formula & symmetry & functional & remark & highest zone-center phonon [cm-1] \\
\hline
C$_4$WZr$_4$ & I4/m & HSE06 & without LO-TO splitting & 692 \\